Simulation summary

Sc₄Si₃GeO₁₄ [R-3m, No. 166] | evGW@r2SCAN | energy at which optical absorption first reaches 10 per micrometre 8.088 eV | reflectance R at λ = 589 nm 8.913 % | n(589 nm) 1.851 | k (589 nm) 0.000 | n(193 nm) 2.080 | k (193 nm) 0.000
AgBC₄As₄ [P-43m, No. 215] | HSE03 | energy at which optical absorption first reaches 10 per micrometre 3.436 eV | reflectance R at λ = 589 nm 14.92 % | n(589 nm) 2.259 | k (589 nm) 0.000 | n(193 nm) 0.886 | k (193 nm) 0.840
Na₂TaVS₄ [P-6m2, No. 187] | r2SCANh | energy at which optical absorption first reaches 10 per micrometre 1.752 eV | reflectance R at λ = 589 nm 42.66 % | n(589 nm) 4.104 | k (589 nm) 1.607 | n(193 nm) 1.952 | k (193 nm) 1.726
WSBr₄ [P-1, No. 2], at the lattice parameters of WSCl₄ | r2SCAN+rVV10 | energy at which optical absorption first reaches 10 per micrometre 1.523 eV | reflectance R at λ = 589 nm 31.68 % | n(589 nm) 3.040 | k (589 nm) 1.216 | n(193 nm) 1.849 | k (193 nm) 1.062
naquite (FeSi), (110) in-plane biaxial strain of -3% | DFT (PBEsol) | energy at which optical absorption first reaches 10 per micrometre 0.198 eV | reflectance R at λ = 589 nm 45.38 % | n(589 nm) 3.658 | k (589 nm) 2.257 | n(193 nm) 2.853 | k (193 nm) 2.382
α-PbO2-type SnO2 [Pbcn], +2.4% uniaxial strain along [001] | HSEsol | energy at which optical absorption first reaches 10 per micrometre 4.822 eV | reflectance R at λ = 589 nm 10.68 % | n(589 nm) 1.971 | k (589 nm) 0.000 | n(193 nm) 2.186 | k (193 nm) 0.381 [lab value: unstrained SnO2 (rutile, P42/mnm): refractive index = 1.9968 (tetragonal)]
Rb₂TlPO₄ [Imm2, No. 44], at the lattice parameters of K₂TlPO₄ | RS-DDH | energy at which optical absorption first reaches 10 per micrometre 6.614 eV | reflectance R at λ = 589 nm 7.071 % | n(589 nm) 1.724 | k (589 nm) 0.000 | n(193 nm) 2.202 | k (193 nm) 0.024
Li₂HgSiSSe₃ [Cm, No. 8] | HSE06 hybrid DFT | energy at which optical absorption first reaches 10 per micrometre 3.017 eV | reflectance R at λ = 589 nm 18.72 % | n(589 nm) 2.526 | k (589 nm) 0.000 | n(193 nm) 2.420 | k (193 nm) 1.227
MgGeAs₂ [I-42d, No. 122] | mBEEF | energy at which optical absorption first reaches 10 per micrometre 2.076 eV | reflectance R at λ = 589 nm 38.53 % | n(589 nm) 4.195 | k (589 nm) 0.556 | n(193 nm) 1.579 | k (193 nm) 2.279
Ca₃NiMnO₆ [R-3c, No. 167], (11-20) in-plane biaxial strain of -3.6% | r2SCAN meta-GGA (remark: not the ground state) | energy at which optical absorption first reaches 10 per micrometre 3.219 eV | k (589 nm) 0.007 | n(193 nm) 1.977 | k (193 nm) 0.791
Sr₂Ca₂Bi₂Se [I4/mmm, No. 139], under an applied pressure of 4 GPa | r2SCAN meta-GGA | energy at which optical absorption first reaches 10 per micrometre 1.619 eV | reflectance R at λ = 589 nm 35.72 % | n(589 nm) 3.725 | k (589 nm) 0.925 | n(193 nm) 1.127 | k (193 nm) 1.707
HfSn₄S₄Se₆ [P3m1, No. 156] | DD-RSH-CAM | energy at which optical absorption first reaches 10 per micrometre 2.566 eV | reflectance R at λ = 589 nm 28.35 % | n(589 nm) 3.275 | k (589 nm) 0.083 | n(193 nm) 2.671 | k (193 nm) 2.258
Cs₄Ge₂Cl₄IBr₃ [Amm2, No. 38] | DD-RSH-CAM (remark: doubtful: the k-mesh, or the interpolation on it, may be too coarse) | energy at which optical absorption first reaches 10 per micrometre 3.193 eV | reflectance R at λ = 589 nm 11.48 % | n(589 nm) 2.025 | k (589 nm) 0.000
PtZr₂S₃Se₃ [R3, No. 146], at the lattice parameters of HfZr₂S₃Se₃ | r2SCAN+D3(BJ) | energy at which optical absorption first reaches 10 per micrometre 1.520 eV | reflectance R at λ = 589 nm 37.30 % | n(589 nm) 3.631 | k (589 nm) 1.311 | n(193 nm) 1.789 | k (193 nm) 1.614
W3MoO12 [I4mm], +1.2% uniaxial strain along [100] | r2SCAN meta-GGA | energy at which optical absorption first reaches 10 per micrometre 2.094 eV | reflectance R at λ = 589 nm 24.87 % | n(589 nm) 2.902 | n(193 nm) 1.397 | k (193 nm) 0.889
BiCl₃ [Pmmn, No. 59] | DFT-LDA | energy at which optical absorption first reaches 10 per micrometre 3.584 eV | reflectance R at λ = 589 nm 17.59 % | n(589 nm) 2.445 | k (589 nm) 0.000 | n(193 nm) 1.174 | k (193 nm) 1.390
Ti2SiGeO8 [I-4m2], on the lattice of Zr2SiGeO8 | r2SCAN meta-GGA | energy at which optical absorption first reaches 10 per micrometre 2.817 eV | reflectance R at λ = 589 nm 20.81 % | n(589 nm) 2.678 | k (589 nm) 0.000 | n(193 nm) 1.434 | k (193 nm) 1.540
K2NiF4-type Ba₂SnO₄, under an applied pressure of 3 GPa | HSE06 hybrid DFT | energy at which optical absorption first reaches 10 per micrometre 5.533 eV | reflectance R at λ = 589 nm 9.953 % | n(589 nm) 1.922 | k (589 nm) 0.000 | n(193 nm) 2.345 | k (193 nm) 0.337
SiSe2 [Ibam], at 2 GPa | rev-vdW-DF2 (remark: doubtful: it relaxed to a cell whose proportions differ from the given one's by over 8%) | energy at which optical absorption first reaches 10 per micrometre 2.681 eV | reflectance R at λ = 589 nm 27.10 % | n(589 nm) 3.170 | k (589 nm) 0.058 | n(193 nm) 1.948 | k (193 nm) 2.334
orthorhombic AgAlO₂, (001) in-plane biaxial strain of +1% | DD-PBE0 | energy at which optical absorption first reaches 10 per micrometre 5.323 eV | reflectance R at λ = 589 nm 8.620 % | n(589 nm) 1.831 | k (589 nm) 0.000 | n(193 nm) 2.086 | k (193 nm) 0.370
MgPb₃Se₃Te [Pmm2, No. 25] | DFT (PBEsol) | energy at which optical absorption first reaches 10 per micrometre 1.342 eV | reflectance R at λ = 589 nm 55.61 % | n(589 nm) 5.766 | k (589 nm) 2.486 | n(193 nm) 1.371 | k (193 nm) 1.720
BaVSbO₆ [P312, No. 149], at the lattice parameters of BaTaSbO₆ | HSE06 hybrid DFT | energy at which optical absorption first reaches 10 per micrometre 3.597 eV | reflectance R at λ = 589 nm 13.54 % | n(589 nm) 2.165 | k (589 nm) 0.000 | n(193 nm) 2.327 | k (193 nm) 0.950
B₅AlN₄As₂ [R3, No. 146] | DFT (PBEsol) | energy at which optical absorption first reaches 10 per micrometre 2.850 eV | reflectance R at λ = 589 nm 26.96 % | n(589 nm) 3.159 | k (589 nm) 0.065 | n(193 nm) 2.772 | k (193 nm) 1.669
Pb₃CdSe₄ [Amm2, No. 38], under an applied pressure of 2 GPa | evGW0@PBEsol | energy at which optical absorption first reaches 10 per micrometre 1.779 eV | reflectance R at λ = 589 nm 48.63 % | n(589 nm) 5.131 | n(193 nm) 1.122 | k (193 nm) 1.958
Lu₃O₄At [P4/mmm, No. 123] | r2SCAN meta-GGA | energy at which optical absorption first reaches 10 per micrometre 3.691 eV | reflectance R at λ = 589 nm 16.52 % | n(589 nm) 2.370 | k (589 nm) 0.001 | n(193 nm) 2.345 | k (193 nm) 0.986
double perovskite Sr₂AlTaO₆ [Fm-3m, No. 225] | DFT (PBEsol) | energy at which optical absorption first reaches 10 per micrometre 4.417 eV | reflectance R at λ = 589 nm 13.78 % | n(589 nm) 2.181 | k (589 nm) 0.000 | n(193 nm) 2.005
CdZnTe2 [P-4m2], +3% uniaxial strain along [110], other dimensions held | HSE06 hybrid DFT | energy at which optical absorption first reaches 10 per micrometre 2.917 eV | reflectance R at λ = 589 nm 24.84 % | n(589 nm) 2.972 | k (589 nm) 0.204 | n(193 nm) 1.996 | k (193 nm) 1.838
InScGe₂O₇ [C2/m, No. 12] | HSE06 hybrid DFT | energy at which optical absorption first reaches 10 per micrometre 5.774 eV | reflectance R at λ = 589 nm 9.332 % | n(589 nm) 1.880 | k (589 nm) 0.000 | n(193 nm) 2.351 | k (193 nm) 0.303
scheelite-type HfGeO₄, (110) in-plane biaxial strain of +2.4% | HSE06 hybrid DFT | energy at which optical absorption first reaches 10 per micrometre 6.343 eV | reflectance R at λ = 589 nm 11.10 % | n(589 nm) 1.999 | k (589 nm) 0.000 | n(193 nm) 2.607 | k (193 nm) 0.203
PbZrO₃ [R-3c, No. 167] | DFT (PBEsol) | energy at which optical absorption first reaches 10 per micrometre 3.167 eV | reflectance R at λ = 589 nm 22.80 % | n(589 nm) 2.828 | k (589 nm) 0.000 | n(193 nm) 2.460 | k (193 nm) 2.274 [lab value: PbZrO3 (Pbam): refractive index = 2.16 (at 589 nm, least principal value)]
Pb₂H₃Br [P-3m1, No. 164] | r2SCAN meta-GGA | energy at which optical absorption first reaches 10 per micrometre 2.132 eV | reflectance R at λ = 589 nm 38.68 % | n(589 nm) 4.260 | k (589 nm) 0.346 | n(193 nm) 1.131 | k (193 nm) 2.051
La₂PbI₂ [R-3m, No. 166], (001) in-plane biaxial strain of +0.5% | r2SCAN+D3(BJ) | energy at which optical absorption first reaches 10 per micrometre 0.798 eV | reflectance R at λ = 589 nm 24.59 % | n(589 nm) 2.593 | k (589 nm) 0.919 | n(193 nm) 1.572 | k (193 nm) 1.767